compound	space group	functional	V/N [Å3/atom]
Mg6Rh2Ir	P-3m1	DFT (r2SCAN)	17
TiLiKI₆	P312	r2SCAN+rVV10	38
InPd₅	Cmmm	DFT (r2SCAN)	16
Mo5NiRh6	Immm	DFT (r2SCAN)	14
HfNb2Ge	Cmcm	DFT (r2SCAN)	18
Zr2Pt9Cu	P4/mmm	DFT (r2SCAN)	16
CuCa₃Ge₂	Pnma	DFT (r2SCAN)	25
SrRhCuGe2	I-4m2	DFT (r2SCAN)	19